Computed values

Compound & System & Method & Remark & Maximum Gibbs energy rise from the reactants or any minimum to a later transition state at 25 °C [kJ/mol] & log10 of the Eyring rate constant per bond (s⁻¹) at 25 °C and 1 M etchant \\
\hline
the aqueous cleavage of the Si-O bond of SiF3-OSiH3 (a cluster model of SiO2) by water (helped by acetic acid) & 3 further explicit waters, etchant at 1 mol/L, associative path & r2SCAN-D4/SMD//B3LYP-D4 & this method missed its lab check & 26.1 & 8.2 \\